DFT results

HISS gives interstitial H near the a-La₂O₃/a-SiO₂ interface (4.0 Å into the amorphous La2O3 from interface 1, bonded to 1 O at charge +2, bonded to 2 La at charge -1) (remark: one site in one model; its depth differs with its charge; the same calculation in HSE06 missed its lab check) a Fermi level above the amorphous La₂O₃ VBM at which charge states +1 and -1 have equal formation energy of 3.75 eV.